DFT results

Ga₂BeGeN₄ (#31), (210) surface plane | r²SCAN | surface energy 1.90 J/m²
Zn₂₄S₂₃ (#6), (100) surface plane | LDA | surface energy 0.64 J/m²